Calculated properties

formula, space group, theory, remark, formation energy [eV per atom]
CoNi2Ru2Si10, Imm2, optB88-vdW, doubtful: it includes the strain energy of another functional's geometry, -0.27